r2SCAN run on tetragonal MgHfZn2 intermetallic (P4/mmm) finished: bulk modulus = 94 GPa
r2SCAN+rVV10 run on tetragonal indium aluminum antimonide In3AlSb4 (I-42m) finished: bulk modulus = 49 GPa
r2SCAN run on tetragonal lanthanum palladium gold germanide La2PdAu3Ge4 (P4mm) finished: bulk modulus = 106 GPa
r2SCAN run on monoclinic LaMgRu intermetallic (C2/m) finished: bulk modulus = 61 GPa
r2SCAN run on Zr2Se3 (P21/m) finished: bulk modulus = 56 GPa
r2SCAN+rVV10 run on Ba2Sr5Sb3O2 (I4/mmm) finished: bulk modulus = 44 GPa
r2SCAN run on hexagonal Cu2PSbSr2 (P-6m2) finished: bulk modulus = 61 GPa
r2SCAN run on Ni5ZnSb (P4/mmm) finished: bulk modulus = 163 GPa
r2SCAN run on rhombohedral rubidium barium chromium oxide Rb2BaCr2O8 (R-3m) finished: bulk modulus = 40 GPa
r2SCAN+rVV10 run on tetragonal FInO2Sn (P4mm) finished: bulk modulus = 68 GPa
r2SCAN run on Y4SiPSe2 (P2/m) finished: bulk modulus = 79 GPa
r2SCAN run on LaAg2In2 (I4/mmm) finished: bulk modulus = 71 GPa
r2SCAN run on trigonal La3In2Ga intermetallic (P-3m1) finished: bulk modulus = 53 GPa
r2SCAN run on K2MgH4 (I4/mmm) finished: bulk modulus = 24 GPa
r2SCAN run on tetragonal BBaNRh (P4/nmm) finished: bulk modulus = 102 GPa
r2SCAN run on MgAg8In2 (C2/m) finished: bulk modulus = 88 GPa
r2SCAN run on tetragonal palladium aluminum antimonide Pd6AlSb (P4/mmm) finished: bulk modulus = 173 GPa
r2SCAN run on CsCl-type TbTl finished: bulk modulus = 61 GPa
r2SCAN run on tetragonal Ca2InGa intermetallic (P4/mmm) finished: bulk modulus = 40 GPa
r2SCAN run on tetragonal Ti4RhIr3 intermetallic (I4/mmm) finished: bulk modulus = 235 GPa
r2SCAN+U run on monoclinic magnesium vanadium oxide Mg2V3O8 (C2/m) finished: bulk modulus = 148 GPa
r2SCAN+rVV10 run on monoclinic C4H10Hg2O6P2 (P21/c) finished: bulk modulus = 34 GPa
r2SCAN run on tetragonal Hf4RhIr3 intermetallic (I4/mmm) finished: bulk modulus = 189 GPa
r2SCAN run on hexagonal hafnium niobium aluminum carbide HfNb2AlC2 (P63/mmc) finished: bulk modulus = 200 GPa